Computed values

Crystal & Space group & Case & Theory & Remark & Result \\
\hline
CoIrGeSi & P2$_{1}$ & - & GGA-PBE & - & bulk modulus B$_{0}$ 168 GPa \\
FeB-type TiSi & - & (100) slab, film 9.8 angstroms in thickness & GGA-PBE & - & work function 2.98 eV \\
MgSiO$_{3}$ & C2/m & (100) slab, film 12.6 angstroms in thickness & LAK & doubtful: it includes the strain energy of another functional's geometry & surface energy per unit area 0.37 J/m² \\
InGa2Se3 & Cm & sheet, 2 layers & r2SCAN+D3(BJ) & - & theoretical E$_{g}$^dir 1.708 eV \\
intermetallic YTi$_{2}$Ga$_{4}$ & I4/mmm & - & r²SCAN & - & density of electronic states g(E) within roughly 0.4 eV on either side of the Fermi level 0.724 states/eV per atom \\
Cd2MnS3 & Imm2 & (010) surface, 18.1 Å film & GGA-PBEsol & - & largest local spin magnetic moment μ$_{spin}$ 4.111 μB \\
InGa2Al2As5 & R3m & (11-20) surface, 6.2 Å film & r²SCAN & - & E$_{vac}$ − E$_{CBM}$ 4.75 eV \\
ordered In$_{0.5}$Ga$_{0.5}$S$_{0.5}$Se$_{0.5}$ & R3m & isolated sheet, 1L & PBE+D3 & - & theoretical band-gap energy 1.79 eV \\
perovskite MgKH$_{3}$ & - & neutral vacancy on the Mg sublattice, supercell of 40 atoms & WC & doubtful: the moment doesn't fit the electron count, so bands are partly filled on this k-mesh & total spin moment per cell 0.918 μB; largest local spin magnetic moment μ$_{spin}$ 0.040 μB \\
lead mercury selenide (PbHgSe$_{2}$) & R3m & isolated sheet, 1L & PBEsol+D3 & doubtful & E$_{vac}$ − E$_{CBM}$ 5.33 eV \\
barium sodium sulfide (BaNa$_{2}$S$_{2}$) & P$\bar{3}$m1 & neutral vacancy on the Na sublattice, supercell of 30 atoms & r²SCAN & - & total spin moment per cell 0.973 μB; largest local spin magnetic moment μ$_{spin}$ 0.078 μB \\
PbRuO4 & P-421m & (100) surface, 7.1 Å film & GGA-PBEsol & - & work function 5.32 eV \\
intermetallic Co$_{3}$Ir & P6$_{3}$/mmc & (0001) slab, film 4.1 angstroms in thickness & GGA-PBE & - & total magnetic moment per atom 1.54 μB per atom \\
magnesium cobalt oxide (MgCo$_{3}$O$_{4}$) & P2/m & Al on the Co site (site 1 of 2), 1-in-12 replacement & GGA-PBEsol & - & energy of substitution -4.42 eV \\
ilmenite-type ZnGeO3 & R-3 & neutral Zn-on-Ge antisite, 40-atom cell, from the pure elements & PET-OMat-S (machine-learned potential) & - & formation energy E$_{f}$ 3.98 eV \\
lanthanum yttrium selenide (LaY$_{2}$Se$_{3}$) & Immm & - & AM05 & - & density of electronic states g(E) within roughly 0.4 eV on either side of the Fermi level 0.513 states/eV per atom \\